Computed values

When CsYSc4Zr2N8 (space group R-3m) is calculated with DFT-PBEsol, the calculated energy gap is 0.4 eV.